Simulation summary

crystal, case, method, remark, overall energy barrier including desorption (largest rise from any state to a subsequent one) [eV]
α-cristobalite SiO2(101) with 4.9 single silanols per nm², "reaction O-H* + Mg(EtCp)2 → O-Mg(EtCp)* + EtCpH (first ligand exchange), 1.63 nm² cell", HSE06-D3(BJ)//r²SCAN+rVV10, "r2SCAN+rVV10 missed its lab check on barriers; the path ends above the lowest product, and the step's own rise may be far lower", 1.10